Calculated properties

formula	symmetry	case	method	remark	conduction-band effective mass [m_e]
KYS2	R-3m	+1% uniaxial strain along [11-20]	r²SCAN	doubtful	0.58